Simulation summary

compound; space group; case; functional; remark; result
trigonal ordered Cd0.5Zn0.5S; P3m1; -; DFT (PBE); -; volume 23.1 Å³ per atom
orthorhombic ordered Ge0.25Si0.75O2; Immm; under biaxial strain of +3% in the (010) plane, other dimensions fixed; DFT (PBEsol); without LO-TO splitting; top optical phonon 838 cm⁻¹